crystal	symmetry	case	theory	result
NbW2O6	P42/mnm, #136	-	PBEsol	density of electronic states g(E) within roughly 0.4 eV on either side of the Fermi level 0.424 states/eV per atom
HgMnF6	C2/m	-	LDA	magnetization M 0.4 μB/atom
Mg2La2Sb2O	I4/mmm, #139	-	r2SCAN	density of electronic states g(E) within roughly 0.2 eV on either side of the Fermi level 0.548 states/eV per atom; G_H 42.95 GPa; Young's modulus (Voigt–Reuss–Hill average) 107.4 GPa; c11 112.7 GPa; c12 61.65 GPa; c13 38.05 GPa
CrMoP2	P-6m2, #187	P-6m2 atomic arrangement with 19% mixed pairs	PBEsol	density of electronic states g(E) within roughly 0.4 eV on either side of the Fermi level 0.534 states/eV per atom; configurational energy relative to the ordered P-6m2 structure containing 12% unlike pairs -0.759 meV per atom